[r²SCAN] VSnS4 [P-3m1]: net moment = 0.2 μB per atom